Computed values

| crystal | space group | system | theory | remark | result |
|---|---|---|---|---|---|
| LaAgIn5 | P4/mmm | (001) biaxial strain, ε = -1.5% | r²SCAN | doubtful | mean density of states in a window of roughly ±0.2 eV centred on E_F 0.403 states/eV per atom |
| Co4Ni3Ga | I4/mmm | on the lattice of Pt4Ni3Ga | r²SCAN | - | mean density of states in a window of roughly ±0.2 eV centred on E_F 1.046 states/eV per atom; spin polarization near E_F -67.70 %; maximum local spin moment 1.950 Bohr magnetons |
| Zn3SnO | Pm-3m | - | AM05 | - | mean density of states in a window of roughly ±0.2 eV centred on E_F 0.423 states/eV per atom |
| Mg2Ni3Si | R-3m | -1% uniaxial strain along [0001] | vdW-DF-C09 | - | mean density of states in a window of roughly ±0.2 eV centred on E_F 0.379 states/eV per atom |
| CuPtAgAl | F-43m | - | PBEsol+SOC | - | mean density of states in a window of roughly ±0.2 eV centred on E_F 0.333 states/eV per atom |
| Sc2ZrAs3 | I4/mmm | using the Sc2TiAs3 cell parameters | DFT-LDA | - | mean density of states in a window of roughly ±0.2 eV centred on E_F 0.290 states/eV per atom |
| V2GaC | P63/mmc | uniaxial [1-100] strain of -0.5% | r²SCAN+rVV10 | - | mean density of states in a window of roughly ±0.2 eV centred on E_F 0.560 states/eV per atom; elastic strain energy 0.284 meV atom⁻¹; uniaxial normal stress (compression negative) -1.534 GPa |
| TaMo2Se6 | Cm | (001) biaxial strain, ε = -0.8% | rev-vdW-DF2 | - | mean density of states in a window of roughly ±0.2 eV centred on E_F 0.434 states/eV per atom; elastic strain energy 1.803 meV atom⁻¹; half-trace of the in-plane stress tensor (compression negative) -1.645 GPa |
| FeCoPdNi | P2/m | - | AM05 | - | mean density of states in a window of roughly ±0.2 eV centred on E_F 0.947 states/eV per atom; mean magnitude of the group velocity on the Fermi surface 3.140 10⁵ m/s; spin polarization near E_F -68.82 %; maximum local spin moment 2.811 Bohr magnetons |
| La4CoBiSb | Amm2 | uniaxial [100] strain of +3% | GGA-PBEsol | - | mean density of states in a window of roughly ±0.2 eV centred on E_F 0.752 states/eV per atom; elastic strain energy 7.648 meV atom⁻¹; uniaxial normal stress (compression negative) 2.703 GPa |
| Ti2Ir4Ni2B | I4/mmm | - | BEEF-vdW | - | mean density of states in a window of roughly ±0.2 eV centred on E_F 0.665 states/eV per atom |
| B2 NiAl | Pm-3m | - | HISS | - | mean density of states in a window of roughly ±0.2 eV centred on E_F 0.273 states/eV per atom; mean magnitude of the group velocity on the Fermi surface 11.03 10⁵ m/s |
| Zr4PbCdC2 | P-6m2 | - | MS-B86bl | - | mean density of states in a window of roughly ±0.2 eV centred on E_F 0.474 states/eV per atom |
| MgTiZnGa | Pmmm | - | HSE | - | mean density of states in a window of roughly ±0.2 eV centred on E_F 0.312 states/eV per atom; mean magnitude of the group velocity on the Fermi surface 6.317 10⁵ m/s |
| LaPt4CuGa2 | C2/m | - | GGA-PBEsol | doubtful: it relaxed to a cell whose proportions differ from the given one's by over 8% | mean density of states in a window of roughly ±0.2 eV centred on E_F 0.425 states/eV per atom |
| YPt2Ge2 | P4/nmm | - | r²SCAN | - | mean density of states in a window of roughly ±0.2 eV centred on E_F 0.480 states/eV per atom |
| InAl3Sb4 | Fmmm | - | r²SCAN-L | - | mean density of states in a window of roughly ±0.2 eV centred on E_F 0.598 states/eV per atom |
| NiAgAl2 | Fm-3m | - | GGA-PBEsol | - | mean density of states in a window of roughly ±0.2 eV centred on E_F 0.229 states/eV per atom; mean magnitude of the group velocity on the Fermi surface 10.90 10⁵ m/s |
| CaCuO2 | Cmmm | - | GGA-PBEsol | - | mean density of states in a window of roughly ±0.2 eV centred on E_F 0.271 states/eV per atom |
| TiPt2Se3Te3 | P3m1 | - | rev-vdW-DF2 | - | mean density of states in a window of roughly ±0.2 eV centred on E_F 0.460 states/eV per atom |
| NbRu4Al3 | Cmmm | (100) biaxial strain, ε = +0.8% | HISS | - | mean density of states in a window of roughly ±0.2 eV centred on E_F 0.216 states/eV per atom |
| Ni7AlGe2 | I4/mmm | (001) biaxial strain, ε = -0.75% | GGA-PBEsol | - | mean density of states in a window of roughly ±0.2 eV centred on E_F 0.500 states/eV per atom; elastic strain energy 0.787 meV atom⁻¹; half-trace of the in-plane stress tensor (compression negative) -1.090 GPa |
| Nb3Ta2Mo2 | R-3m | using the Nb3Ru2Mo2 cell parameters | r²SCAN | - | mean density of states in a window of roughly ±0.2 eV centred on E_F 0.848 states/eV per atom; Voigt–Reuss–Hill shear modulus 65.40 GPa; VRH-averaged elastic modulus E 182.0 GPa; elastic tensor component C11 350.9 GPa; elastic tensor component C12 243.9 GPa; elastic tensor component C13 239.7 GPa |
| Ru5Ir | Cmmm | - | GGA-PBEsol | - | mean density of states in a window of roughly ±0.2 eV centred on E_F 0.980 states/eV per atom |